* near-interface H interstitial in Si<sub>3</sub>N<sub>4</sub>/Si(111), within amorphous Si<sub>3</sub>N<sub>4</sub>, 3.3 Å off interface 1, attached to 1 N in charge state q = +1, to 1 Si in charge state q = -1: r2SCAN meta-GGA (remark: one site in one model; one charge is only metastable; the same calculation in HSE06 missed its lab check) thermodynamic transition level ε(+1/-1) relative to the Si valence band maximum 0.90 eV
* a Si dangling bond (backed by three Si) near the interface of SiO2 on Si(001) under 1.5% biaxial tension, 0.9 Å into the Si from interface 2: TASK (remark: one site in one model; the same calculation in HSE06 failed its lab check) thermodynamic transition level ε(0/-1) relative to the Si valence band maximum 0.70 eV
* an O vacancy near the interface of HfO2/SiO2 on Si(110), 2.9 Å into the amorphous HfO2 from interface 2, the first interface of SiO2 with HfO2, at a site bonded to 4 Hf: r2SCAN meta-GGA (remark: one site in one model; one charge is only metastable; the defect moves or rebonds away from this site; a nearby site is lower; a lower state of another sort isn't counted; a lower structure may be missing; the same calculation in HSE06 missed its lab check) thermodynamic transition level ε(+2/+1) relative to the Si valence band maximum 2.61 eV
* near-interface trivalent silicon (two N back bonds, one O back bond), Si<sub>4</sub>O<sub>5</sub>N<sub>2</sub> on Si(001), at a depth of 4.1 Å in amorphous Si<sub>4</sub>O<sub>5</sub>N<sub>2</sub> from interface 1: r2SCAN meta-GGA (remark: one site in one model; one charge is only metastable; the same calculation in HSE06 missed its lab check) thermodynamic transition level ε(+1/0) relative to the Si valence band maximum -0.46 eV, thermodynamic transition level ε(0/-1) relative to the Si valence band maximum 1.07 eV